Relaxed structures from a DFT study of interstitial F at the metastable form of the coincidence interface of Si-terminated NiSi2(111) with N-terminated TiN(111)

They can include metastable forms and reference structures, such as a clean host or a free molecule. Learned potentials proposed many of the starting structures, and made any amorphous part.

A slab (FN48Ni36Si72Ti36), relaxed in r2SCAN with the first 45 atoms held:
193
Lattice="9.52 3.2978 0 -7.616 6.5957 0 0 0 37.06" pbc="T T F"
Ti 0.23 1.734 12.432
Ti 2.212 3.739 12.417
Ti -0.53 4.455 12.404
Ti -3.425 4.989 12.533
Ti -6.394 5.539 12.548
Ti -2.58 2.3 12.554
Ti 7.956 2.834 12.62
Ti 5.018 3.283 12.619
Ti 4.136 5.991 12.556
Ti 1.374 6.605 12.563
Ti -1.523 7.114 12.591
Ti -4.482 7.619 12.559
N 1.815 2.122 13.595
N -0.968 2.896 13.588
N 1.079 4.915 13.586
N 6.617 3.94 13.657
N -1.768 5.422 13.721
N 0.097 7.712 13.653
N -2.883 8.163 13.653
N 0.018 0.171 13.757
N -3.869 3.402 13.806
N 3.673 4.339 13.753
N -4.79 5.954 13.805
N 2.978 7.175 13.816
Si -5.063 4.414 14.689
Si 0.92 1.249 14.901
Si -1.271 4.122 14.89
Si 2.285 4.577 14.89
Si 6.45 4.294 15.331
Si 0.495 7.688 15.328
Si -3.096 7.839 15.33
Ni -3.22 3.271 15.869
Ni -4.995 6.576 15.873
Ni 2.54 6.683 15.871
Ni 0.652 3.313 16.087
Ni 8.339 3.252 16.106
Ni 4.474 3.402 16.109
Ni -1.339 6.583 16.13
Si -1.232 2.18 16.622
Si 2.574 2.246 16.631
Si 0.606 5.511 16.635
Si 6.363 2.216 16.683
Si -3.17 5.428 16.709
Si 4.391 5.565 16.71
Si 2.633 8.836 16.715
F -0.32 6.096 3.785
Ti -0.313 6.067 5.55
N 0.981 4.943 6.334
N -1.916 5.501 6.357
N 0.01 7.72 6.385
N 4.772 1.659 6.527
N 1.905 2.212 6.527
N -0.952 2.744 6.502
N -3.787 3.311 6.547
N 3.808 4.415 6.541
N -4.729 6.054 6.545
N 2.873 7.16 6.524
N 1.904 9.874 6.544
N 6.663 3.829 6.553
Ti 1.593 0.555 7.339
Ti 0.622 3.367 7.263
Ti -2.166 3.909 7.285
Ti 2.481 5.512 7.284
Ti -3.099 6.594 7.305
Ti 1.548 8.195 7.315
Ti -1.239 8.737 7.332
Ti 3.493 2.764 7.351
Ti -5.056 4.408 7.357
Ti 8.256 4.387 7.351
Ti 5.409 4.952 7.36
N 0.31 1.639 8.85
N 2.219 3.867 8.815
N 5.074 3.302 8.895
N -0.635 4.369 8.876
N -3.456 4.967 8.857
N -6.328 5.509 8.896
N 6.972 5.491 8.879
N 4.146 6.057 8.896
N 1.337 6.639 8.913
N -1.602 7.195 8.929
N -4.432 7.697 8.876
N 0.314 9.337 8.865
Ti 0.958 4.982 9.905
Ti -1.867 5.519 9.929
Ti 1.9 2.187 9.98
Ti -0.964 2.744 9.969
Ti -3.797 3.307 10.041
Ti 3.819 4.417 10.015
Ti -4.742 6.054 10.038
Ti -7.605 6.589 10.017
Ti 2.893 7.165 10.048
Ti 0.02 7.696 9.997
Ti 4.76 1.653 10.064
Ti 6.642 3.85 10.074
N 1.581 0.549 11.249
N 0.642 3.313 11.177
N -2.21 3.881 11.236
N 2.554 5.498 11.249
N -0.272 6.087 11.243
N 6.358 2.208 11.348
N 3.502 2.714 11.271
N -5.059 4.41 11.302
N 8.213 4.417 11.273
N 5.385 4.944 11.301
N -3.139 6.595 11.291
N 1.586 8.271 11.3
Si -3.193 3.296 18.177
Si -5.032 6.574 18.179
Si 2.564 6.647 18.179
Si 0.656 3.309 18.301
Si 8.322 3.317 18.314
Si 4.426 3.357 18.316
Si -1.276 6.561 18.33
Ni -1.291 2.226 19.032
Ni 2.567 2.156 19.029
Ni 6.361 2.219 19.013
Ni 0.686 5.541 19.03
Ni -3.18 5.464 19.079
Ni 4.434 5.55 19.083
Ni 2.595 8.807 19.088
Si 0.64 1.119 19.798
Si -1.238 4.415 19.792
Si 2.55 4.388 19.778
Si 6.344 4.421 19.8
Si -3.149 7.682 19.803
Si 0.66 7.723 19.805
Si -5.064 4.413 19.864
Si -1.264 2.216 21.363
Si 2.569 2.173 21.357
Si 6.361 2.219 21.357
Si -3.168 5.49 21.384
Si 0.667 5.523 21.354
Si 4.452 5.525 21.387
Si 2.565 8.801 21.393
Ni 0.64 1.11 22.139
Ni -1.232 4.427 22.119
Ni 2.555 4.369 22.095
Ni 6.355 4.416 22.14
Ni -3.132 7.687 22.139
Ni 0.634 7.722 22.146
Ni -5.069 4.415 22.205
Si -3.14 3.324 22.913
Si 0.646 3.305 22.905
Si 4.461 3.291 22.908
Si 8.256 3.318 22.933
Si -5.055 6.626 22.938
Si 2.533 6.579 22.875
Si -1.245 6.604 22.964
Si 2.551 4.365 24.438
Si 0.648 1.103 24.495
Si -5.072 4.426 24.512
Si -1.25 4.423 24.473
Si 6.369 4.415 24.484
Si -3.129 7.698 24.495
Si 0.628 7.716 24.492
Ni 2.508 6.549 25.145
Ni -3.14 3.34 25.208
Ni 0.64 3.297 25.214
Ni 4.471 3.296 25.212
Ni 8.258 3.322 25.262
Ni -5.041 6.646 25.254
Ni -1.242 6.597 25.309
Si 4.45 5.519 25.923
Si 2.561 8.769 25.921
Si -1.286 2.208 26.057
Si 2.575 2.229 26.082
Si 6.377 2.22 26.09
Si -3.175 5.534 26.117
Si 0.641 5.483 26.096
Si 0.599 3.234 27.499
Si 2.478 6.524 27.531
Si -3.184 3.384 27.586
Si 4.501 3.357 27.597
Si -1.253 6.611 27.72
Si -5.114 6.739 27.74
Si 8.35 3.345 27.773
Ni 4.441 5.591 28.115
Ni 2.616 8.642 28.1
Ni -1.378 2.295 28.322
Ni 6.395 2.239 28.365
Ni 2.623 2.393 28.363
Ni 0.642 5.426 28.422
Ni -3.218 5.561 28.416
Ni 0.647 1.054 28.903
Si -1.353 4.445 29.136
Si -3.157 7.785 29.091
Si 6.258 4.489 29.156
Si 0.717 7.717 29.188
Si -5.067 4.389 29.326
Si 2.69 4.554 29.285
Si 0.674 3.117 29.96
Si 2.482 9.06 30.339
Si 4.503 5.544 30.547

A slab (N48Ni36Si72Ti36), relaxed in r2SCAN with the first 45 atoms held:
192
Lattice="9.52 3.2978 0 -7.616 6.5957 0 0 0 37.06" pbc="T T F"
Ti 0.23 1.734 12.432
Ti 2.212 3.739 12.417
Ti -0.53 4.455 12.404
Ti -3.425 4.989 12.533
Ti -6.394 5.539 12.548
Ti -2.58 2.3 12.554
Ti 7.956 2.834 12.62
Ti 5.018 3.283 12.619
Ti 4.136 5.991 12.556
Ti 1.374 6.605 12.563
Ti -1.523 7.114 12.591
Ti -4.482 7.619 12.559
N 1.815 2.122 13.595
N -0.968 2.896 13.588
N 1.079 4.915 13.586
N 6.617 3.94 13.657
N -1.768 5.422 13.721
N 0.097 7.712 13.653
N -2.883 8.163 13.653
N 0.018 0.171 13.757
N -3.869 3.402 13.806
N 3.673 4.339 13.753
N -4.79 5.954 13.805
N 2.978 7.175 13.816
Si -5.063 4.414 14.689
Si 0.92 1.249 14.901
Si -1.271 4.122 14.89
Si 2.285 4.577 14.89
Si 6.45 4.294 15.331
Si 0.495 7.688 15.328
Si -3.096 7.839 15.33
Ni -3.22 3.271 15.869
Ni -4.995 6.576 15.873
Ni 2.54 6.683 15.871
Ni 0.652 3.313 16.087
Ni 8.339 3.252 16.106
Ni 4.474 3.402 16.109
Ni -1.339 6.583 16.13
Si -1.232 2.18 16.622
Si 2.574 2.246 16.631
Si 0.606 5.511 16.635
Si 6.363 2.216 16.683
Si -3.17 5.428 16.709
Si 4.391 5.565 16.71
Si 2.633 8.836 16.715
Ti -0.312 6.065 5.678
N 0.967 4.956 6.346
N -1.897 5.507 6.367
N 0.006 7.702 6.394
N 4.766 1.664 6.534
N 1.893 2.216 6.529
N -0.953 2.737 6.509
N -3.774 3.312 6.548
N 3.801 4.427 6.543
N -4.718 6.061 6.546
N 2.88 7.162 6.53
N 1.907 9.862 6.546
N 6.658 3.818 6.556
Ti 0.616 3.345 7.301
Ti -2.168 3.885 7.323
Ti 2.502 5.521 7.322
Ti -3.115 6.611 7.343
Ti 1.594 0.556 7.358
Ti 3.484 2.772 7.366
Ti -5.045 4.412 7.372
Ti 8.255 4.375 7.367
Ti 5.41 4.953 7.377
Ti 1.571 8.2 7.35
Ti -1.258 8.752 7.369
N 0.311 1.642 8.835
N 2.219 3.867 8.808
N -3.457 4.967 8.849
N 5.075 3.3 8.88
N -0.635 4.367 8.871
N -6.33 5.508 8.881
N 6.973 5.495 8.864
N 4.143 6.056 8.88
N 1.34 6.639 8.908
N -1.604 7.196 8.924
N -4.43 7.695 8.861
N 0.314 9.338 8.857
Ti 0.955 4.983 9.922
Ti -1.867 5.52 9.946
Ti 1.904 2.19 9.994
Ti -0.962 2.745 9.985
Ti 3.819 4.415 10.027
Ti -4.742 6.053 10.048
Ti -7.606 6.594 10.03
Ti 0.021 7.697 10.011
Ti 4.761 1.652 10.075
Ti -3.801 3.307 10.05
Ti 6.645 3.854 10.083
Ti 2.89 7.168 10.058
N 0.643 3.314 11.178
N -2.211 3.882 11.237
N 2.556 5.499 11.25
N -0.271 6.089 11.245
N 1.581 0.548 11.251
N 6.358 2.209 11.348
N 3.503 2.714 11.273
N -5.059 4.41 11.304
N 8.211 4.417 11.274
N 5.385 4.944 11.302
N -3.14 6.596 11.291
N 1.587 8.272 11.301
Si -3.193 3.298 18.177
Si -5.032 6.576 18.179
Si 2.565 6.649 18.179
Si 0.656 3.311 18.301
Si 8.323 3.318 18.314
Si 4.427 3.358 18.317
Si -1.276 6.563 18.33
Ni -1.29 2.228 19.032
Ni 2.567 2.158 19.029
Ni 6.362 2.22 19.013
Ni 0.686 5.543 19.03
Ni -3.18 5.466 19.079
Ni 4.435 5.552 19.083
Ni 2.595 8.809 19.088
Si 0.641 1.121 19.798
Si -1.238 4.418 19.792
Si 2.551 4.39 19.778
Si 6.345 4.423 19.801
Si -3.148 7.684 19.804
Si 0.661 7.725 19.805
Si -5.064 4.415 19.864
Si -1.263 2.219 21.363
Si 2.57 2.176 21.357
Si 6.362 2.222 21.357
Si -3.167 5.493 21.384
Si 0.668 5.527 21.354
Si 4.453 5.529 21.387
Si 2.566 8.804 21.393
Ni 0.641 1.114 22.139
Ni -1.23 4.431 22.12
Ni 2.557 4.373 22.095
Ni 6.356 4.42 22.14
Ni -3.131 7.69 22.14
Ni 0.635 7.726 22.147
Ni -5.068 4.419 22.205
Si -3.138 3.328 22.913
Si 0.647 3.309 22.905
Si 4.463 3.295 22.909
Si 8.257 3.322 22.933
Si -5.054 6.63 22.939
Si 2.534 6.582 22.875
Si -1.244 6.608 22.964
Si 2.553 4.37 24.439
Si 0.649 1.108 24.496
Si -5.071 4.431 24.513
Si -1.248 4.428 24.473
Si 6.371 4.42 24.484
Si -3.128 7.703 24.495
Si 0.629 7.721 24.492
Ni 2.509 6.554 25.145
Ni -3.138 3.345 25.208
Ni 0.642 3.302 25.214
Ni 4.473 3.302 25.213
Ni 8.26 3.327 25.263
Ni -1.241 6.602 25.31
Ni -5.04 6.651 25.254
Si 4.451 5.525 25.923
Si 2.563 8.774 25.921
Si -1.284 2.214 26.057
Si 2.577 2.234 26.082
Si 6.378 2.225 26.09
Si -3.173 5.539 26.117
Si 0.643 5.488 26.096
Si 0.6 3.239 27.499
Si 2.48 6.53 27.532
Si -3.183 3.391 27.586
Si 4.503 3.363 27.597
Si -1.251 6.617 27.72
Si -5.112 6.745 27.741
Si 8.352 3.351 27.773
Ni 4.443 5.597 28.115
Ni 2.618 8.648 28.101
Ni -1.376 2.301 28.322
Ni 6.397 2.245 28.365
Ni 2.625 2.399 28.363
Ni 0.644 5.432 28.423
Ni -3.216 5.567 28.416
Ni 0.649 1.061 28.903
Si -1.352 4.451 29.137
Si -3.155 7.792 29.091
Si 6.26 4.495 29.157
Si 0.719 7.724 29.188
Si -5.065 4.395 29.326
Si 2.692 4.56 29.286
Si 0.676 3.123 29.96
Si 2.483 9.067 30.339
Si 4.506 5.551 30.547

A slab (FN48Ni36Si72Ti36), relaxed in r2SCAN with the first 45 atoms held:
193
Lattice="9.52 3.2978 0 -7.616 6.5957 0 0 0 37.06" pbc="T T F"
Ti 0.23 1.734 12.432
Ti 2.212 3.739 12.417
Ti -0.53 4.455 12.404
Ti -3.425 4.989 12.533
Ti -6.394 5.539 12.548
Ti -2.58 2.3 12.554
Ti 7.956 2.834 12.62
Ti 5.018 3.283 12.619
Ti 4.136 5.991 12.556
Ti 1.374 6.605 12.563
Ti -1.523 7.114 12.591
Ti -4.482 7.619 12.559
N 1.815 2.122 13.595
N -0.968 2.896 13.588
N 1.079 4.915 13.586
N 6.617 3.94 13.657
N -1.768 5.422 13.721
N 0.097 7.712 13.653
N -2.883 8.163 13.653
N 0.018 0.171 13.757
N -3.869 3.402 13.806
N 3.673 4.339 13.753
N -4.79 5.954 13.805
N 2.978 7.175 13.816
Si -5.063 4.414 14.689
Si 0.92 1.249 14.901
Si -1.271 4.122 14.89
Si 2.285 4.577 14.89
Si 6.45 4.294 15.331
Si 0.495 7.688 15.328
Si -3.096 7.839 15.33
Ni -3.22 3.271 15.869
Ni -4.995 6.576 15.873
Ni 2.54 6.683 15.871
Ni 0.652 3.313 16.087
Ni 8.339 3.252 16.106
Ni 4.474 3.402 16.109
Ni -1.339 6.583 16.13
Si -1.232 2.18 16.622
Si 2.574 2.246 16.631
Si 0.606 5.511 16.635
Si 6.363 2.216 16.683
Si -3.17 5.428 16.709
Si 4.391 5.565 16.71
Si 2.633 8.836 16.715
F 6.355 2.215 3.79
Ti 6.355 2.212 5.556
N 4.751 1.654 6.364
N 6.673 3.878 6.368
N 0.024 7.697 6.365
N 0.011 0.01 6.521
N 1.938 2.209 6.529
N -0.957 2.737 6.529
N 3.816 4.413 6.521
N 0.949 4.981 6.528
N -1.899 5.507 6.517
N -4.73 6.061 6.547
N 5.71 6.585 6.548
N 2.849 7.176 6.549
Ti 1.605 0.566 7.345
Ti 3.567 2.749 7.303
Ti 0.643 3.31 7.316
Ti -2.215 3.848 7.341
Ti 8.215 4.355 7.305
Ti 5.432 4.89 7.312
Ti 2.539 5.515 7.345
Ti -0.334 6.123 7.3
Ti -3.121 6.668 7.306
Ti 1.521 8.265 7.311
Ti -5.069 4.409 7.353
N 0.327 1.656 8.849
N 2.233 3.861 8.848
N -0.63 4.409 8.845
N 6.967 5.482 8.847
N 1.267 6.639 8.846
N -4.402 7.7 8.845
N 7.976 2.784 8.93
N 5.049 3.329 8.93
N -3.482 4.948 8.892
N -6.332 5.515 8.896
N 4.122 6.06 8.896
N -1.576 7.118 8.925
Ti 0.018 0.014 10.014
Ti 1.92 2.202 9.981
Ti -0.953 2.753 9.977
Ti 6.656 3.838 10
Ti 3.808 4.417 10.014
Ti 0.963 4.969 9.976
Ti -1.899 5.497 9.998
Ti -4.741 6.041 10.041
Ti 5.697 6.602 10.041
Ti 2.872 7.177 10.048
Ti 0.001 7.73 9.994
Ti -2.825 8.254 9.993
N 0.642 3.308 11.179
N -2.218 3.867 11.243
N 1.59 0.552 11.254
N 6.355 2.213 11.331
N 3.514 2.706 11.267
N -5.071 4.408 11.298
N 8.208 4.422 11.268
N 5.388 4.939 11.301
N 2.555 5.506 11.254
N -0.271 6.098 11.258
N -3.143 6.605 11.29
N 1.585 8.277 11.3
Si -3.192 3.301 18.177
Si -5.031 6.578 18.179
Si 2.566 6.651 18.179
Si 0.657 3.314 18.301
Si 8.324 3.322 18.313
Si 4.428 3.362 18.316
Si -1.275 6.567 18.33
Ni -1.289 2.232 19.032
Ni 2.568 2.161 19.029
Ni 6.363 2.224 19.013
Ni 0.687 5.547 19.03
Ni -3.178 5.47 19.079
Ni 4.436 5.556 19.083
Ni 2.596 8.812 19.087
Si 0.642 1.125 19.797
Si -1.236 4.421 19.792
Si 2.552 4.393 19.777
Si 6.346 4.427 19.801
Si -3.147 7.688 19.804
Si 0.662 7.729 19.805
Si -5.062 4.419 19.864
Si -1.261 2.226 21.363
Si 2.572 2.183 21.357
Si 6.364 2.229 21.357
Si -3.165 5.5 21.384
Si 0.67 5.534 21.354
Si 4.455 5.536 21.387
Si 2.568 8.811 21.393
Ni 0.643 1.121 22.139
Ni -1.228 4.438 22.119
Ni 2.558 4.38 22.094
Ni 6.358 4.427 22.14
Ni -3.129 7.698 22.14
Ni 0.637 7.733 22.146
Ni -5.066 4.426 22.205
Si -3.136 3.335 22.913
Si 0.649 3.317 22.905
Si 4.465 3.303 22.908
Si 8.259 3.329 22.932
Si -5.052 6.638 22.938
Si 2.536 6.59 22.875
Si -1.242 6.616 22.964
Si 2.555 4.38 24.438
Si 0.652 1.118 24.495
Si -5.068 4.441 24.512
Si -1.246 4.438 24.473
Si 6.373 4.429 24.484
Si -3.125 7.713 24.495
Si 0.632 7.73 24.492
Ni 2.512 6.563 25.145
Ni 0.645 3.312 25.213
Ni 4.476 3.312 25.212
Ni -3.135 3.355 25.207
Ni 8.262 3.337 25.262
Ni -1.238 6.612 25.309
Ni -5.037 6.661 25.253
Si 4.454 5.535 25.923
Si 2.565 8.784 25.92
Si -1.281 2.224 26.056
Si 2.58 2.244 26.082
Si 6.381 2.235 26.09
Si -3.17 5.549 26.117
Si 0.646 5.499 26.096
Si 0.604 3.251 27.498
Si 2.483 6.542 27.531
Si -3.18 3.402 27.586
Si 4.506 3.375 27.597
Si -1.248 6.628 27.72
Si -5.109 6.757 27.741
Si 8.355 3.363 27.773
Ni 4.446 5.609 28.115
Ni 2.621 8.659 28.1
Ni -1.373 2.313 28.321
Ni 6.4 2.257 28.365
Ni 2.628 2.411 28.363
Ni 0.647 5.444 28.422
Ni -3.213 5.579 28.416
Ni 0.652 1.073 28.902
Si -1.348 4.462 29.136
Si -3.151 7.803 29.091
Si 6.264 4.507 29.156
Si 0.723 7.735 29.187
Si -5.062 4.407 29.325
Si 2.695 4.572 29.286
Si 0.679 3.135 29.96
Si 2.487 9.079 30.338
Si 4.509 5.562 30.546

A slab (N48Ni36Si72Ti36), relaxed in r2SCAN with the first 45 atoms held:
192
Lattice="9.52 3.2978 0 -7.616 6.5957 0 0 0 37.06" pbc="T T F"
Ti 0.23 1.734 12.432
Ti 2.212 3.739 12.417
Ti -0.53 4.455 12.404
Ti -3.425 4.989 12.533
Ti -6.394 5.539 12.548
Ti -2.58 2.3 12.554
Ti 7.956 2.834 12.62
Ti 5.018 3.283 12.619
Ti 4.136 5.991 12.556
Ti 1.374 6.605 12.563
Ti -1.523 7.114 12.591
Ti -4.482 7.619 12.559
N 1.815 2.122 13.595
N -0.968 2.896 13.588
N 1.079 4.915 13.586
N 6.617 3.94 13.657
N -1.768 5.422 13.721
N 0.097 7.712 13.653
N -2.883 8.163 13.653
N 0.018 0.171 13.757
N -3.869 3.402 13.806
N 3.673 4.339 13.753
N -4.79 5.954 13.805
N 2.978 7.175 13.816
Si -5.063 4.414 14.689
Si 0.92 1.249 14.901
Si -1.271 4.122 14.89
Si 2.285 4.577 14.89
Si 6.45 4.294 15.331
Si 0.495 7.688 15.328
Si -3.096 7.839 15.33
Ni -3.22 3.271 15.869
Ni -4.995 6.576 15.873
Ni 2.54 6.683 15.871
Ni 0.652 3.313 16.087
Ni 8.339 3.252 16.106
Ni 4.474 3.402 16.109
Ni -1.339 6.583 16.13
Si -1.232 2.18 16.622
Si 2.574 2.246 16.631
Si 0.606 5.511 16.635
Si 6.363 2.216 16.683
Si -3.17 5.428 16.709
Si 4.391 5.565 16.71
Si 2.633 8.836 16.715
Ti 6.355 2.211 5.684
N 4.768 1.66 6.374
N 6.67 3.859 6.377
N 0.01 7.708 6.375
N 0.018 0.011 6.527
N 1.947 2.217 6.532
N -0.955 2.724 6.532
N 3.811 4.417 6.527
N 0.937 4.985 6.531
N -1.901 5.499 6.524
N -4.717 6.06 6.549
N 5.704 6.574 6.55
N 2.843 7.186 6.551
Ti 3.55 2.767 7.341
Ti 0.643 3.309 7.335
Ti 8.239 4.36 7.342
Ti 5.414 4.904 7.347
Ti -0.341 6.1 7.337
Ti -3.124 6.645 7.342
Ti 1.543 8.274 7.347
Ti 1.616 0.57 7.362
Ti -2.217 3.836 7.358
Ti -5.069 4.409 7.371
Ti 2.529 5.522 7.362
N 0.325 1.654 8.835
N 2.235 3.86 8.834
N -0.629 4.411 8.831
N 6.967 5.483 8.839
N 1.268 6.638 8.838
N -4.403 7.699 8.837
N 7.979 2.784 8.925
N 5.047 3.33 8.924
N -3.481 4.95 8.877
N -6.334 5.514 8.882
N 4.124 6.058 8.882
N -1.576 7.114 8.92
Ti 0.017 0.014 10.029
Ti 1.918 2.202 9.995
Ti -0.953 2.755 9.991
Ti 6.655 3.839 10.013
Ti 3.809 4.416 10.028
Ti 0.964 4.969 9.99
Ti -1.899 5.499 10.014
Ti 0.001 7.731 10.008
Ti -2.825 8.253 10.006
Ti -4.741 6.043 10.05
Ti 5.698 6.603 10.05
Ti 2.871 7.177 10.057
N 0.642 3.308 11.181
N -2.219 3.868 11.245
N 1.59 0.552 11.255
N 6.355 2.213 11.332
N 3.515 2.706 11.268
N -5.071 4.408 11.299
N 8.207 4.423 11.27
N 5.389 4.941 11.3
N 2.556 5.507 11.255
N -0.27 6.099 11.259
N -3.144 6.606 11.29
N 1.585 8.276 11.3
Si -3.192 3.297 18.177
Si -5.031 6.574 18.179
Si 2.566 6.647 18.179
Si 0.657 3.309 18.301
Si 8.324 3.317 18.314
Si 4.428 3.357 18.316
Si -1.275 6.562 18.33
Ni -1.289 2.227 19.032
Ni 2.568 2.156 19.029
Ni 6.362 2.219 19.014
Ni 0.687 5.541 19.03
Ni -3.178 5.464 19.08
Ni 4.436 5.55 19.083
Ni 2.596 8.807 19.088
Si 0.641 1.119 19.798
Si -1.237 4.416 19.792
Si 2.552 4.388 19.778
Si 6.346 4.421 19.801
Si -3.147 7.682 19.804
Si 0.661 7.723 19.805
Si -5.062 4.413 19.864
Si -1.262 2.215 21.363
Si 2.571 2.172 21.357
Si 6.363 2.219 21.357
Si -3.166 5.49 21.385
Si 0.669 5.523 21.354
Si 4.455 5.525 21.387
Si 2.567 8.8 21.393
Ni 0.642 1.11 22.139
Ni -1.229 4.426 22.12
Ni 2.558 4.369 22.095
Ni 6.358 4.415 22.14
Ni -3.13 7.687 22.14
Ni 0.636 7.721 22.147
Ni -5.066 4.414 22.205
Si -3.137 3.323 22.913
Si 0.648 3.305 22.905
Si 4.464 3.291 22.909
Si 8.258 3.317 22.933
Si -5.053 6.626 22.939
Si 2.535 6.578 22.875
Si -1.243 6.604 22.964
Si 2.554 4.364 24.439
Si 0.651 1.102 24.496
Si -5.07 4.425 24.513
Si -1.247 4.422 24.473
Si 6.372 4.414 24.484
Si -3.126 7.698 24.496
Si 0.63 7.715 24.492
Ni 2.511 6.548 25.145
Ni -3.136 3.339 25.208
Ni 0.643 3.296 25.214
Ni 4.474 3.296 25.213
Ni 8.261 3.321 25.262
Ni -5.038 6.645 25.254
Ni -1.239 6.596 25.31
Si 4.453 5.519 25.923
Si 2.564 8.768 25.921
Si -1.282 2.208 26.057
Si 2.579 2.228 26.082
Si 6.38 2.219 26.09
Si -3.171 5.533 26.118
Si 0.644 5.482 26.096
Si 0.602 3.232 27.499
Si 2.482 6.523 27.532
Si -3.181 3.383 27.586
Si 4.504 3.356 27.597
Si -1.249 6.609 27.72
Si -5.111 6.738 27.741
Si 8.354 3.344 27.773
Ni 4.445 5.59 28.115
Ni 2.62 8.64 28.101
Ni -1.374 2.294 28.322
Ni 6.399 2.238 28.365
Ni 2.627 2.392 28.363
Ni 0.645 5.425 28.423
Ni -3.215 5.56 28.417
Ni 0.651 1.054 28.903
Si -1.35 4.443 29.137
Si -3.153 7.784 29.091
Si 6.262 4.488 29.157
Si 0.721 7.716 29.188
Si -5.064 4.388 29.325
Si 2.693 4.552 29.285
Si 0.677 3.115 29.961
Si 2.484 9.06 30.338
Si 4.507 5.543 30.546
